Calculated properties

According to GGA-PBE, ordered Sn₀.₅Si₀.₅O₂ in P2, monoclinic has a directional harmonic mean hole mass ⟨1/m_h*⟩⁻¹ of 3.007 mₑ.